Cs2CdTe2 (130) in Ibam | r2SCAN | surface energy γ 0.15 J/m2
ScPd6Cu (110) in Fm-3m | r2SCAN | surface energy γ 1.65 J/m2
Hf8C4N3 (20-1) in C2/m | r2SCAN | surface energy γ 1.89 J/m2
Zr5BBi3 (21-30) in P63/mcm | r2SCAN | surface energy γ 1.02 J/m2
Mg2ZnSe2S (100) in Cmc21 | r2SCAN+rVV10 | surface energy γ 0.60 J/m2
AlSiTe3 (0001) in P-31m | r2SCAN+rVV10 | surface energy γ 0.14 J/m2
Hg2Cd3SeS4 (101) in I-4m2 | r2SCAN+rVV10 | surface energy γ 0.53 J/m2
Bi23AuTe24Se24 (201) in Cm | r2SCAN+rVV10 | surface energy γ 0.36 J/m2
Mg3Cu3Ga8 (123) in Immm | r2SCAN | surface energy γ 0.87 J/m2
durangite (NaAl(AsO4)F), (11-2) facet | r2SCAN+rVV10 | surface energy γ 1.14 J/m2
cadmium sulfide (11-21) in P63mc | r2SCAN | surface energy γ 0.50 J/m2
Bi2SnTe4 (0001) in R-3m | r2SCAN+rVV10 | surface energy γ 0.15 J/m2
Ba8Sr7Bi8CdIn8O48 (01-2) in P1 | r2SCAN | surface energy γ 1.14 J/m2
ordered Ga0.5Al0.5N (100) in Pna21 | r2SCAN+rVV10 | surface energy γ 2.35 J/m2
Y15WAu16 (100) in Fm-3m | r2SCAN | surface energy γ 1.34 J/m2
VCr2C (023) in Cmcm, without spin polarization | r2SCAN | surface energy γ 3.32 J/m2